DFT results

tetragonal intermetallic Al2Cu (I4/mmm), uniaxial [100] strain of +1% | GGA-PBE | calculated band gap 0.00 eV [experiment: unstrained Al2Cu (Al2Cu type, I4/mcm): band gap 0 eV (a metal, no gap)]
niobium telluride (NbTe2), nanosheet | WC (remark: doubtful) | electron work function 4.66 eV
W2SSe3, sheet, +1% biaxial strain in its plane | GGA-PBE | electron work function 5.14 eV
orthorhombic hafnium tantalum silicide (HfTaSi) (Ima2) | GGA-PBE | atomic volume 17.4 A^3/atom